Calculated properties

We ran ωB97M-V//ωB97X-D3(BJ) on gaseous CoH2(CO)3 (remark: a species has a lower, rearranged form) and found that its 2S + 1 of the lowest-energy spin state is 2. When gaseous WSCl3⁻ (anion of: trichlorosulfidotungsten) is calculated with ωB97M-V//ωB97X-D3(BJ), the ground-state 2S + 1 value is 3. We ran ωB97M-V//ωB97X-D3(BJ) on gaseous Rh(CO)(PH3)⁺ (cation of: carbonyl(phosphine)rhodium) (remark: a ground state's spin is unsure) and found that its ground-state 2S + 1 value is 1. We ran ωB97M-V//PBE0-D3(BJ) on gaseous PdMe2(cod) (cod: 1,5-cyclooctadiene) and found that its spin multiplicity of the lowest-energy spin state is 1. We ran ωB97M-V//ωB97X-D3(BJ) on gaseous GeMe(NH2) (name: amido(methyl)germanium) and found that its ground-state 2S + 1 value is 1. When gaseous TiCpF2⁺ (cation of: (cyclopentadienyl)difluorotitanium) is calculated with ωB97M-V//ωB97X-D3(BJ), the ground-state 2S + 1 value is 1. We ran ωB97M-V//ωB97X-D3(BJ) on gaseous MoCp(OH)⁺ (cation of: (cyclopentadienyl)(hydroxo)molybdenum) and found that its ground-state 2S + 1 value is 4. We ran ωB97M-V//ωB97X-D3(BJ) on gaseous RhMeCl (name: chloro(methyl)rhodium) and found that its ground-state 2S + 1 value is 2. We ran ωB97M-V//PBE0-D3(BJ) on gaseous TaH3 (remark: spin-orbit coupling is treated only roughly) and found that its spin multiplicity of the lowest-energy spin state is 3. When gaseous IrF3(NH2)⁺ (cation of: amidotrifluoroiridium) is calculated with ωB97M-V//ωB97X-D3(BJ) (remark: a ground state's spin is unsure; spin-contaminated), the ground-state 2S + 1 value is 3. We ran ωB97M-V//ωB97X-D3(BJ) on gaseous WCl3⁻ (anion of: tungsten trichloride) and found that its ground-state 2S + 1 value is 5. When gaseous TiO(OH)⁻ (anion of: hydroxooxotitanium) is calculated with ωB97M-V//ωB97X-D3(BJ) (remark: a ground state's spin is unsure), the ground-state 2S + 1 value is 3. We ran ωB97M-V//PBE0-D3(BJ) on gaseous Mo(NEtMe)4 and found that its spin multiplicity of the lowest-energy spin state is 1. We ran ωB97M-V//ωB97X-D3(BJ) on gaseous MoI2⁻ (anion of: molybdenum diiodide) and found that its ground-state 2S + 1 value is 6. When gaseous SiH2(NMe2)⁺ (cation of: (dimethylamido)dihydridosilicon) is calculated with ωB97M-V//ωB97X-D3(BJ), the ground-state 2S + 1 value is 1. We ran ωB97M-V//ωB97X-D3(BJ) on gaseous Nb(OH)2⁺ (cation of: dihydroxoniobium) and found that its ground-state 2S + 1 value is 3.